Calculated properties

## a-InGaZnO4, O atom (neighbours Zn at 1.88 Å (which has 4 O), Zn at 1.98 Å (3 O), Zn at 2.04 Å (4 O), In at 2.49 Å (6 O); 2.61 Å from the defect) at an O vacancy holding one H (charge +1; as H on metal; the missing O was bonded to 1 In and 3 Zn; nearest metals Zn at 1.8 Å, Zn at 2.0 Å, In at 2.2 Å, Zn at 2.6 Å and Ga at 3.3 Å)
LAK ΔSCF on r²SCAN geometries results
remark: not checked against measurements; a learned potential made the glass; without the cell's charged background, about 0.2 eV higher per unit of positive charge
core-level O 1s binding-energy shift (relative to its element's mean in the defect-free film): -0.21 eV